First-principles data

- B1 K1 Mg1 O3 in C2/c: mTASK electron effective mass m* 0.57 m_0
- Au1 Hf1 In1 in F-43m: DFT (r2SCAN) mean atomic volume 22.2 Å^3/atom
- ScInAlN3 in P-3m1: DD-r2SCANH calculated minimum direct band gap 2.794 eV
- elpasolite-type Cs2NaAlF6, -2% (001) biaxial strain: hybrid DFT (HSE06) calculated energy band gap 9.06 eV